1. Mg2Sc2Au4B (space group I4/mmm, tetragonal): PBEsol (remark: without LO-TO splitting) top optical phonon 505 cm⁻¹